Crystal  Symmetry  System  Method  Remark  Result
CsRb2InBr4  P2/m, No. 10  -  r2SCAN+rVV10  doubtful  hole effective mass mh* harmonically averaged over directions 2.372 m₀
CsNdO2  R-3m, No. 166  under an applied pressure of 8 GPa  DFT (PBEsol)  doubtful: the run may have ended in a false, metastable or unconverged electronic or spin state; without LO-TO splitting  highest phonon wavenumber at q = 0 (without LO–TO splitting) 447 1/cm